Mg3Hg3Se5Te (P3m1, trigonal) by DFT-LDA (remark: doubtful: it includes the strain energy of another functional's geometry) -> heat of formation -0.70 eV atom⁻¹
FeAs3O7 (C222_1, orthorhombic) by rMS-RPBEl (remark: not the ground state; doubtful) -> heat of formation -0.79 eV atom⁻¹
TiCoNiAl (P4_222, tetragonal) by HSE06 hybrid DFT -> heat of formation -0.38 eV atom⁻¹
Y6C2N (C2/m, monoclinic) by SevenNet-l3i5 (machine-learned potential) -> heat of formation -0.61 eV atom⁻¹
VMoS3Se (P3m1, trigonal) by DFT-LDA (remark: doubtful: it includes the strain energy of another functional's geometry) -> heat of formation -0.94 eV atom⁻¹
Cs2AuAs (Cmcm, orthorhombic) by DFT (PBEsol) -> heat of formation -0.49 eV atom⁻¹
ordered Ga2S0.5Te2.5 (C2/m, monoclinic) by BEEF-vdW (remark: doubtful: it includes the strain energy of another functional's geometry) -> heat of formation -0.13 eV atom⁻¹
Hf4InC3 (P6_3/mmc, hexagonal) by WC (remark: doubtful: it includes the strain energy of another functional's geometry) -> heat of formation -0.95 eV atom⁻¹
Sc5Ag4Zn (P4/mmm, tetragonal) by DFT-LDA (remark: doubtful: it includes the strain energy of another functional's geometry) -> heat of formation -0.31 eV atom⁻¹
Rb2KAs (P6_3/mmc, hexagonal) by HSE06 hybrid DFT -> heat of formation -0.33 eV atom⁻¹
Fe2MnB2 (P4/mbm, tetragonal) by SevenNet-0 (machine-learned potential) (remark: doubtful: it relaxed to a cell whose proportions differ from the given one's by over 8%) -> heat of formation -0.34 eV atom⁻¹
6H-silicon carbide, starting from P63mc structure 1 by optB88-vdW (remark: doubtful: it includes the strain energy of another functional's geometry) -> heat of formation -0.30 eV atom⁻¹; vs measured: formation enthalpy -65.2 kJ/mol (6H, 298 K)
CrMnCu6 (P4/mmm) by PET-OMat-S (machine-learned potential) (remark: not the ground state) -> heat of formation 0.16 eV atom⁻¹
La10Ag8ZnAu (I4/mmm, tetragonal) by r²SCAN+SOC (remark: doubtful: it includes the strain energy of another functional's geometry) -> heat of formation -0.33 eV atom⁻¹
AuRhGeS4 (Imma) by WC -> heat of formation -0.41 eV atom⁻¹
Co3Rh5 (P4/mmm, tetragonal) by GAM (remark: doubtful) -> heat of formation 0.00 eV atom⁻¹
Ti2CoAu (P4/mmm, tetragonal) by MACE-MPA-0 (machine-learned potential) (remark: doubtful: it relaxed to a cell whose proportions differ from the given one's by over 8%) -> heat of formation -0.35 eV atom⁻¹
HfZn (P4/nmm, tetragonal) by DFT-LDA (remark: doubtful: it includes the strain energy of another functional's geometry) -> heat of formation -0.16 eV atom⁻¹
BaSb4O6 (P4/mmm) by HSE06 hybrid DFT (remark: doubtful: it includes the strain energy of another functional's geometry) -> heat of formation -1.22 eV atom⁻¹
ordered PbS0.25Se0.5Te0.25 (P4/mmm, tetragonal) by SG4 -> heat of formation -0.44 eV atom⁻¹
ordered Mg0.25Zn0.75Se0.75Te0.25 (R3m, rhombohedral) by r2SCAN meta-GGA -> heat of formation -0.90 eV atom⁻¹
perfluoronaphthalene (C10F8) by SOGGA (remark: doubtful: it includes the strain energy of another functional's geometry) -> heat of formation -0.74 eV atom⁻¹
Ta3PdIr2 (P4/mmm, tetragonal) by SOGGA11 -> heat of formation -0.55 eV atom⁻¹
ordered Ga0.5In1.5NSb (Pm, monoclinic) by r²SCAN+rVV10 -> heat of formation -0.05 eV atom⁻¹
Li2SnP2 (P-3m1, trigonal) by AM05 (remark: doubtful: it includes the strain energy of another functional's geometry) -> heat of formation -0.29 eV atom⁻¹
MgRu2CoC (P4/mmm, tetragonal) by DFT (PBEsol) -> heat of formation 0.02 eV atom⁻¹
LaAuSnS3 (Cmcm, orthorhombic) by PET-OMat-S (machine-learned potential) -> heat of formation -1.04 eV atom⁻¹
Sc4SeS2 (R-3m) by r2SCAN meta-GGA -> heat of formation -1.74 eV atom⁻¹
Ti3Ir (Immm, orthorhombic) by DFT (PBEsol) -> heat of formation -0.58 eV atom⁻¹
ScTi3Bi2P2 (P3m1, trigonal) by HSE06 hybrid DFT (remark: doubtful: it includes the strain energy of another functional's geometry) -> heat of formation -0.93 eV atom⁻¹
Sc5Ir6Al (Immm, orthorhombic) by vdW-DF-cx (remark: doubtful: it includes the strain energy of another functional's geometry) -> heat of formation -1.06 eV atom⁻¹
Mg2SiO4 (C2/m) by DFT-LDA -> heat of formation -3.10 eV atom⁻¹; vs measured: Mg2SiO4 (forsterite, Pnma): formation enthalpy -2178.5 kJ/mol (298 K)